Calculated properties

| compound | case | functional | remark | molecular E$_{ads}$, negative for exothermic adsorption [eV] |
|---|---|---|---|---|
| amorphous SiO$_{2}$ with 4.1 OH per 100 Å² of surface | HfCl4 adsorbed on a full inhibitor layer of (dimethylamino)dimethyl(octyl)silane (bound by SiMe2(nOct)(NMe2) + H* → SiC10H23* + C2H7N; 2.8 per nm²), less one molecule per cell,, slab cell with a surface area of 1.45 nm² | ωB97M-V//r²SCAN+rVV10 | not checked against measurements; one patch of a glass that a learned potential made; the reference layer relaxed to a lower form; the slab has a lower form | -1.07 |
| clean W(110) | tricarbonyl(cycloheptatriene)molybdenum adsorbed on a full inhibitor layer of butylphosphonic acid (bound by BuPO3H2 → PC4H10O3* + ½ H2; 5.4 per nm²), slab cell with a surface area of 1.48 nm² | r²SCAN+rVV10 | not checked against measurements | -0.67 |
| bare TiN(100) | RuO4 adsorbed on a full inhibitor layer of methanethiol (bound by MeSH → CH3S* + ½ H2; 6.2 per nm²), 1.78 nm² cell | optB88-vdW//r²SCAN+rVV10 | not checked against measurements | -1.79 |
| clean Ru(0001) | tricarbonyl(trimethylenemethane)ruthenium adsorbed on a full inhibitor layer of 1-octanethiol (bound by OctSH → C8H17S* + ½ H2; 5.7 per nm²), less one molecule per cell,, slab cell with a surface area of 1.57 nm² | r²SCAN+rVV10 | not checked against measurements; the reference layer relaxed to a lower form | -0.38 |